First-principles data

crystal & case & method & remark & result \\
\hline
Mo(110) (clean surface) & C atom (in C3H7Si; bonded to 2 H, C and Si) of reacted Si(nPr)Cl3 (split into C3H7Si (on Mo) and 3 × Cl (on Mo)), at a coverage of 0.89/nm² & PBEsol ΔSCF on r2SCAN+rVV10 geometries & not checked against measurements; other products may be lower & core-level C 1s binding-energy shift (relative to C bonded to 2 H, C and Si in gaseous Si(nPr)Cl3, after adding the adsorbate-free surface's work function) -2.01 eV \\
amorphous SiO$_2$ with 4.1 F atoms/nm² & C atom (in CH3AlCl; bonded to 3 H and Al) of reacted AlMe2Cl (split into CH3AlCl (on O) and CH3 (on Si)), at a coverage of 0.69/nm² & r2SCAN ΔSCF on r2SCAN+rVV10 geometries & not checked against measurements; one small patch, and a learned potential made the glass; the surface is metastable, as it has a lower form; other products may be lower & C 1s core-level shift with respect to C bound to 3 H and Al in gaseous dimethylaluminum chloride -0.54 eV; initial-state part of the C 1s shift (relative to C bonded to 3 H and Al in gaseous AlMe2Cl) 0.11 eV; final-state (screening) part of the C 1s shift (relative to C bonded to 3 H and Al in gaseous AlMe2Cl) -0.65 eV \\
Si(100)-(2×1), with one H on each dimer atom & C atom (in C13H17HfO; bonded to H, 2 C and Hf; one of 8 alike) of the adsorbed product of the step Si-H* + Hf(MeCp)2Me(OMe) → Si-Hf(MeCp)2(OMe)* + CH4, coverage 0.85 per nm² & r2SCAN ΔSCF on r2SCAN+rVV10 geometries & not checked against measurements; the product may have lower forms & core-level C 1s binding-energy shift (relative to C bonded to H, 2 C and Hf in gaseous Hf(MeCp)2Me(OMe), 1.42, 1.42 and 2.50 Å from its heavy neighbours) -0.25 eV; initial-state part of the C 1s shift (relative to C bonded to H, 2 C and Hf in gaseous Hf(MeCp)2Me(OMe), 1.42, 1.42 and 2.50 Å from its heavy neighbours) 1.06 eV; final-state (screening) part of the C 1s shift (relative to C bonded to H, 2 C and Hf in gaseous Hf(MeCp)2Me(OMe), 1.42, 1.42 and 2.50 Å from its heavy neighbours) -1.31 eV \\
bare α-Al2O3(0001) & C atom (bonded to 3 H and N; one of 4 alike) of intact adsorbed Hf(NEtMe)4, coverage 0.73 per nm² & r2SCAN ΔSCF on r2SCAN+rVV10 geometries & not checked against measurements & binding-energy offset of the C 1s photoemission line from that of C bonded to one N and 3 H in Hf(NMeEt)4 gas -0.38 eV; initial-state term ΔE$_{init}$ of the C 1s binding-energy shift from C with 3 H and one N as nearest neighbours in Hf(NEtMe)4 vapour 0.43 eV; ΔBE_final-state(C 1s) relative to C bonded to 3 H and N in TEMAHf(g) -0.81 eV \\
Ru(0001) with a quarter monolayer of atomic oxygen adsorbed at hcp hollows in a (2×2) arrangement & C atom (bonded to 3 H and N; one of 8 alike) of intact adsorbed Zr(NMe2)4, at a coverage of 0.99/nm² & RPBE ΔSCF on r2SCAN+rVV10 geometries & not checked against measurements & C 1s core-level shift (CLS) referenced to C bonded to 3 H and N in a free Zr(NMe2)4 molecule, with the adsorbate-free substrate's work function added -1.07 eV \\
hydroxylated monoclinic HfO2(-111), with 2.3 terminal OH and 2.3 bridging OH per nm² & C atom (bonded to 3 H and O) of intact adsorbed SiMe3(OMe), coverage 0.76 per nm² & HSE06 ΔSCF on r2SCAN+rVV10 geometries & not checked against measurements; at best metastable, as a reacted form is lower & core-level C 1s binding-energy shift (relative to C bonded to 3 H and O in gaseous SiMe3(OMe)) -0.27 eV \\